Computed values

GGA-PBEsol run on ordered YCuGe0.5Sn0.5(11-20) surface (space group P3m1), film thickness 4.4 Å finished: surface energy = 1.4 J m-2